| Crystal | Space group | Case | Method | Remark | Result | experiment |
|---|---|---|---|---|---|---|
| Al4CaSrPo8 | P422 | - | TASK | - | hole effective mass mh* harmonically averaged over directions 0.259 m0 | - |
| W3MoCu4O14 | P1 | - | r²SCAN | doubtful | hole effective mass mh* harmonically averaged over directions 2.081 m0 | - |
| Ta3NbS10 | P1 | - | r²SCAN | - | hole effective mass mh* harmonically averaged over directions 0.470 m0; mixing energy relative to Ta2S5 and Nb2S5 in the C2/c structure 0.262 meV atom⁻¹ | - |
| ZnTe | R-3m | - | rVV10 | - | hole effective mass mh* harmonically averaged over directions 0.382 m0 | ZnTe (phase not stated): hole mass = 0.6 m_e (weighted average) |
| PoGa2Se4 | I4/m | - | OFR2 | - | hole effective mass mh* harmonically averaged over directions 0.855 m0 | - |
| SnMg4Se2STe2 | Pm | - | GGA-PBEsol | - | hole effective mass mh* harmonically averaged over directions 0.568 m0; median photon energy hν for optical transitions 3.810 eV; mixing energy relative to Mg4SnS3Te2 and Mg4SnSe3Te2 in the R3m structure 4.031 meV atom⁻¹ | - |
| MoWSTeSe2 | Cm | - | rev-vdW-DF2 | - | hole effective mass mh* harmonically averaged over directions 1.392 m0; mixing energy relative to WMoSSe3 and WMoSTe3 in the Pm structure 2.485 meV atom⁻¹ | - |
| SrBa2S3 | Immm | - | r2SCAN+D4 | - | hole effective mass mh* harmonically averaged over directions 0.607 m0 | - |
| Pb2Sb2O4ICl | Amm2 | - | r²SCAN | - | hole effective mass mh* harmonically averaged over directions 2.244 m0; Voigt–Reuss–Hill shear modulus 21.63 GPa; polycrystalline Young's modulus (Hill) 55.21 GPa; mixing energy relative to PbSbO2I and PbSbO2Cl in the Cmcm structure 15.81 meV atom⁻¹; Hill-averaged Poisson ratio 0.277; polycrystalline longitudinal sound velocity 3.160 km/s | - |
| GaAlIn2S4 | C2 | - | GGA-PBEsol | - | hole effective mass mh* harmonically averaged over directions 0.469 m0; maximum phonon frequency at Γ (simulation cell) 455.5 cm^-1; mixing energy relative to InAlS2 and InGaS2 in the P-1 structure 1.722 meV atom⁻¹; Voigt–Reuss–Hill shear modulus 10.68 GPa; polycrystalline Young's modulus (Hill) 27.85 GPa; Hill-averaged Poisson ratio 0.304 | - |
| Y2MgTe4 | C2/m | - | DFT-LDA | - | hole effective mass mh* harmonically averaged over directions 0.330 m0 | - |
| InSbSSe2 | P3m1 | sheet, 2 monolayers | rVV10 | - | hole effective mass mh* harmonically averaged over directions 0.474 m0 | - |
| Ti3Fe5RuSi2Ge | Cm | - | r²SCAN | - | hole effective mass mh* harmonically averaged over directions 0.399 m0; Voigt–Reuss–Hill shear modulus 155.5 GPa; polycrystalline Young's modulus (Hill) 385.2 GPa; mixing energy relative to Ti3Fe5RuSi3 and Ti3Fe5RuGe3 in the Imm2 structure 0.156 meV atom⁻¹; Hill-averaged Poisson ratio 0.238; polycrystalline longitudinal sound velocity 7.691 km/s | - |
| PtTl2Cl5Br | I4mm | - | BEEF-vdW | doubtful | hole effective mass mh* harmonically averaged over directions 1.695 m0 | - |
| ZrSnO3 | R-3 | sheet, 3 monolayers | DFT-LDA | - | hole effective mass mh* harmonically averaged over directions 0.595 m0 | - |
| GeBi2S4 | R-3m | sheet, 2 layers | r²SCAN | doubtful | hole effective mass mh* harmonically averaged over directions 0.969 m0 | - |